Task: estimate the rev-vdW-DF2 result for the band of the umbrella of SiH3 bonded to O (mixed with the O-Si stretch of SiH3 bonded to O; the lower in wavenumber of 2 such; one mode per cell) at the reacting site after the step Hf-O-H* + SiH3(NiPr2) → Hf-O-SiH3* + HNiPr2 (earlier: HfCl4 binds at O-H and loses Cl as HCl, then H2O replaces the grafted group's Cl with OH, releasing HCl (three times)) on α-cristobalite SiO2(101) with a single-silanol density of 4.9 nm⁻² (1.6 nm² cell) (remark: not checked against measurements; the product may have lower forms).
Answer: absolute IR intensity A per cell (E-field perpendicular to the surface) 550 km/mol

Q: What does rev-vdW-DF2 give for the band of the antisymmetric stretch of H bonded to Ge and Si (one mode per cell) at the reacting site after the step GeH3* → GeH* + H2(g) (at two bonded surface atoms (Si-GeH3 and Si-H)) on otherwise H-terminated Si(110) (1.3 nm² cell) (remark: not checked against measurements; the product may have lower forms)?
A: The absolute IR intensity A per cell (E-field perpendicular to the surface) is 38 km/mol.

Task: estimate the PBEsol result for the band of the rock of NH2 bonded to Si (the 3rd highest in wavenumber of 3 such; one mode per cell) at the reacting site after the step N-H* + Hf(NMe2)4 → N-Hf(NMe2)3* + HNMe2 on (0001)-oriented β-Si3N4 with 6.0 NH2 and 6.0 NH surface species per nm² (1.5 nm² cell) (remark: not checked against measurements; the product may have lower forms; less sure, as it couples to atoms that were held; rough, from few k-points).
Answer: IR band intensity per simulation cell (sum over both field directions parallel to the surface) 40 km/mol